Ge1 Mo1 Si1 (space group #107) by DFT-PBEsol => lowest optical-branch frequency at the BZ center (negative for an imaginary mode) 201.7 cm^-1
As2 Ba1 Co1 Ni1 (space group #119) by SevenNet-l3i5 (machine-learned potential) => lowest optical-branch frequency at the BZ center (negative for an imaginary mode) 32.21 cm^-1
Ag1 Al4 Co1 (space group #166) by SevenNet-l3i5 (machine-learned potential) => lowest optical-branch frequency at the BZ center (negative for an imaginary mode) 80.80 cm^-1
Ge2 Ni1 Pd2 Ru1 (space group #115) by PET-OMat-S (machine-learned potential) => lowest optical-branch frequency at the BZ center (negative for an imaginary mode) 68.74 cm^-1
C2 Sc1 Ta1 (space group #166) by PET-MAD-S 1.6 (machine-learned potential) => lowest optical-branch frequency at the BZ center (negative for an imaginary mode) 150.9 cm^-1
YInP2 (space group R-3m) by DFT-PBE => lowest optical-branch frequency at the BZ center (negative for an imaginary mode) 82.84 cm^-1
Sr2HfZrO6 (space group P21/c) by MACE-MPA-0 (machine-learned potential) => lowest optical-branch frequency at the BZ center (negative for an imaginary mode) 88.81 cm^-1
Al5 As2 P3 (space group #160) by DFT-PBEsol => lowest optical-branch frequency at the BZ center (negative for an imaginary mode) 58.01 cm^-1
Ge2 Mo1 Si4 W2 (space group #44) by SevenNet-l3i5 (machine-learned potential) => lowest optical-branch frequency at the BZ center (negative for an imaginary mode) 106.2 cm^-1
Cs1 F2 Na1 (space group #166) by PET-MAD-S 1.6+D3(BJ) (machine-learned potential) => lowest optical-branch frequency at the BZ center (negative for an imaginary mode) 86.18 cm^-1
Ga1 In1 S1 Se1 (space group #160) by PBE+D3(BJ) => lowest optical-branch frequency at the BZ center (negative for an imaginary mode) 48.94 cm^-1
Mo2 Si6 W1 (space group #21) by PET-MAD-S 1.6 (machine-learned potential) => lowest optical-branch frequency at the BZ center (negative for an imaginary mode) 167.6 cm^-1
Mg4ZnO5 (space group C2/m) by MACE-MPA-0+D3(BJ) (machine-learned potential) => lowest optical-branch frequency at the BZ center (negative for an imaginary mode) 142.7 cm^-1
C6 Ti2 V1 Zr3 (space group #12) by PET-OMAD-S (machine-learned potential) => lowest optical-branch frequency at the BZ center (negative for an imaginary mode) 182.7 cm^-1
I1 P1 Zr1 (space group #156) by DFT (LDA) => lowest optical-branch frequency at the BZ center (negative for an imaginary mode) 98.87 cm^-1
C1 Hf2 N2 Ti1 (space group #44) by SevenNet-l3i5 (machine-learned potential) => lowest optical-branch frequency at the BZ center (negative for an imaginary mode) 114.2 cm^-1
C2 Si1 W1 (space group #156) by DFT-PBEsol => lowest optical-branch frequency at the BZ center (negative for an imaginary mode) 146.9 cm^-1
Ni2AlSb (space group Pmm2) by PET-OMat-S (machine-learned potential) => lowest optical-branch frequency at the BZ center (negative for an imaginary mode) 98.12 cm^-1
BaCd2CTe (space group P3m1) by PET-MAD-S 1.6 (machine-learned potential) => lowest optical-branch frequency at the BZ center (negative for an imaginary mode) 65.20 cm^-1
Ag1 Cu2 Ni1 (space group #11) by EAM (force field) => lowest optical-branch frequency at the BZ center (negative for an imaginary mode) 49.56 cm^-1
YMn2GeC (space group Cmcm) by PET-OMat-S (machine-learned potential) => lowest optical-branch frequency at the BZ center (negative for an imaginary mode) 117.9 cm^-1
Au1 Cu1 Sn2 (space group #164) by PET-OMat-S (machine-learned potential) => lowest optical-branch frequency at the BZ center (negative for an imaginary mode) 71.70 cm^-1
Co1 Ni2 (space group #12) by PET-OMat-S (machine-learned potential) => lowest optical-branch frequency at the BZ center (negative for an imaginary mode) 116.1 cm^-1
C1 Hf1 N2 Ti2 (space group #71) by MACE-MPA-0 (machine-learned potential) => lowest optical-branch frequency at the BZ center (negative for an imaginary mode) 156.5 cm^-1
Bi1 Ge1 Sb1 Te4 (space group #160) by DFT (LDA) => lowest optical-branch frequency at the BZ center (negative for an imaginary mode) 42.06 cm^-1
TaMoN2 (space group P-3m1) by SevenNet-0 (machine-learned potential) => lowest optical-branch frequency at the BZ center (negative for an imaginary mode) 80.75 cm^-1
graphite (carbon) (space group #194), ultrathin sheet, thickness of 2 layers by DFT (LDA) => lowest optical-branch frequency at the BZ center (negative for an imaginary mode) 33.33 cm^-1
SnSiO4 (space group C2221) by DFT-PBEsol => lowest optical-branch frequency at the BZ center (negative for an imaginary mode) 59.44 cm^-1
As5 Ga4 In1 (space group #160) by PET-OMat-S (machine-learned potential) => lowest optical-branch frequency at the BZ center (negative for an imaginary mode) 35.24 cm^-1
Nb1 Si6 V2 (space group #21) by PET-OMAD-S (machine-learned potential) => lowest optical-branch frequency at the BZ center (negative for an imaginary mode) 157.1 cm^-1
In1 O3 Sc1 (space group #148) by DFT (LDA) => lowest optical-branch frequency at the BZ center (negative for an imaginary mode) 143.9 cm^-1
V2MnCoSb2 (space group R3m) by PET-OMat-S (machine-learned potential) => lowest optical-branch frequency at the BZ center (negative for an imaginary mode) 110.0 cm^-1